* YScRuAg (P4mm), (110) surface, 7.0 Å film: DFT-r2SCAN density of states within about 0.2 eV of the Fermi level 0.708 states/eV per atom
* CuZn8 intermetallic (I4/mmm, #139), (100) surface plane, 8.0 Å thick film: rMS-RPBEl (remark: doubtful) density of states within about 0.2 eV of the Fermi level 0.387 states/eV per atom